monoclinic Ca4Sn2S3O5 (Pm) by HSE06 → shortest distance from Ca to its first shell of neighbours 2.249 Å, longest distance from Ca to its first shell of neighbours 2.781 Å
monoclinic Ca2Pt2GaSn3 (Cm) by r2SCAN → shortest distance from Ca to its first shell of neighbours 2.966 Å, longest distance from Ca to its first shell of neighbours 3.847 Å
monoclinic Ca2ScAgS4 (P2/m) by HSE06 → shortest distance from Ca to its first shell of neighbours 2.740 Å, longest distance from Ca to its first shell of neighbours 2.917 Å
monoclinic Ca2V3O8 (C2/m) by HSE06 → shortest distance from Ca to its first shell of neighbours 2.305 Å, longest distance from Ca to its first shell of neighbours 2.423 Å
titanite-type CaGe2O5 (C2/c) by r2SCAN → shortest distance from Ca to its first shell of neighbours 2.295 Å, longest distance from Ca to its first shell of neighbours 2.510 Å
monoclinic ordered Ba0.25Ca0.75GeO3 (Pm) by PBEsol → shortest distance from Ca to its first shell of neighbours 2.349 Å, longest distance from Ca to its first shell of neighbours 2.625 Å
monoclinic CaNaAuGeS4 (C2) by HSE06 → shortest distance from Ca to its first shell of neighbours 2.847 Å, longest distance from Ca to its first shell of neighbours 3.565 Å